Simulation summary

## SrCeN₂ (R3̄m), neutral N vacancy defect (v_N), N-rich conditions
r2SCAN results
formation enthalpy: 3.03 eV

## BaP₃ (C2/m)
DD-RSH-CAM with spin-orbit coupling results
calculated bandgap energy: 1.24 eV

## Ce₂CdSb₄(102) (P4̄m2)
r²SCAN+rVV10 results
surface energy per unit area: 0.91 J/m²

## Rb₂₄PbCd₇I₄₀ (I4̄m2)
HSEsol results
magnetic moment: 0.00 Bohr magnetons per atom

## A15 Ta₃Sn(111)
r²SCAN+rVV10 results
work function: 4.18 eV

## cuspidine-type Gd₄Ga₂O₉
r²SCAN, with HSE06's ε∞ results
static relative permittivity: 14.8

## LiGdCu₂Sb₂ (P3m1)
r2SCAN results
elastic shear modulus: 45 GPa
Young's modulus of elasticity: 112 GPa

## CsLuCdTe3 (Cmcm)
r2SCAN results
optical dielectric constant calculated with r2SCAN: 6.11

## FeIr₂ (Immm), dilute Ti solute
r2SCAN results
titanium heat of solution: -2.14 eV
dissolution energy of titanium at saturation: 0.94 eV
Ti impurity relaxation volume Ω_rel: 1.1 Å³

## N₆S₅ (C2/c), interstitial Cu (Cuᵢ)
r²SCAN+rVV10, against HSE06's band edges results
donor level below the CBM: 0.56 eV
deepest defect transition level, from the nearer of the VBM and CBM: 0.56 eV

## Zr₂Ni₃Si₄(110) (Cmce), spin polarisation off
r2SCAN results
surface energy per unit area: 2.02 J/m²

## ZrMo7S16 (Cm)
HSE06 results
calculated Eg (with SOC): 0.06 eV

## V5Sn (Cmmm)
r2SCAN results
elongation ratio of the Wulff shape: 1.15
flatness of the Wulff construction: 1.016
Wulff area fraction of the main facet family: 39 %
area-weighted mean surface energy from the Wulff construction: 1.96 J/m²
5 nm particle formation energy: 0.165 eV/atom
degree of sphericity of the equilibrium crystal habit: 0.95

## Y₅SnTe₅ (C2/m), interstitial O (Oᵢ)
r²SCAN+rVV10 results
binding energy Eb of one inserted O atom: 3.75 eV
relaxation volume of one O interstitial: 6.8 Å³
change in total magnetization of the cell upon insertion of one O atom: 0.00 μ_B

## SrPd₂Zn₃ (P6/mmm)
r2SCAN results
bulk modulus K: 89 GPa

## Y2Pt (Pnma)
r2SCAN results
calculated bandgap energy: 0.00 eV

## TiNb₂C₂(101̄) (C2/c)
r2SCAN results
remark: on (10−1), next to Nb and Ti
r2SCAN dissociative adsorption energy of H₂O (adjacent fragments): -2.96 eV

## Cd4BeS5 (I-4)
r²SCAN+rVV10 results
elastic shear modulus: 22 GPa
Young's modulus of elasticity: 60 GPa

## Tc₃Si (P4/mmm)
r2SCAN results
bulk modulus K: 300 GPa

## Ti3AlN (Pm-3m), (100) surface
r2SCAN results
F adsorption energy (r2SCAN): -2.369 eV

## SrCu₄Zn₈ (I4/mmm)
r²SCAN+rVV10 results
bulk modulus K: 96 GPa

## Bi₃AsS₆ (P2₁/m)
HSE06 results
calculated lowest direct bandgap: 1.21 eV
calculated Eg (with SOC): 0.96 eV

## CdBeSi₂N₄(102) (I4̄)
r2SCAN results
surface energy per unit area: 1.94 J/m²

## MgAl2SiN4 (Pc)
r2SCAN results
magnetic moment: 0.00 Bohr magnetons per atom

## Sr16Ge16O47S (I4/mmm)
r²SCANh results
calculated Eg (with SOC): 1.17 eV
volumetric mass density: 6.26 g/cc
decomposition energy (negative if stable): 123 meV/atom

## PdIn₁₂V₃O₂₈ (P1)
r2SCAN results
magnetic moment: 0.00 Bohr magnetons per atom

## Cu₂SiS₃ (Imm2)
r2SCAN results
ΔEf: -0.54 eV/atom

## Pd₁₅ReSe₃₂ (P1̄)
r2SCAN results
volumetric mass density: 7.19 g/cc
decomposition energy (negative if stable): 57 meV/atom
atomisation energy per atom: 3.40 eV/atom
D(EF): 0.18 per eV per atom

## Ga₄Ge₂O₈(OH)F₃ (Pc)
r2SCAN results
ΔEf: -2.12 eV/atom

## Td-NbIrTe₄ (Pmn2₁)
r²SCAN+rVV10 results
sliding barrier ΔE_slide: 4.84 meV Å⁻²
sliding barrier ΔE_slide (larger value if there are two inequivalent gaps): 4.84 meV Å⁻²

## Ba₂CdTe₃ (Pnma), gap: HSE06, wavelength: 589, thickness: 500
r²SCAN+rVV10 with independent particles and HSE06's gap results
spread in the absorption edge across light polarizations: 0.16 eV
optical absorption coefficient α at 589 nm: 0.00 per μm
theoretical maximum solar cell efficiency for a film 500 nm thick: 13.5 %
independent-particle electronic dielectric constant: 6.54

## Mg16Sn8Ge8BiP31 (P1)
r²SCANh results
ΔEf: -0.39 eV/atom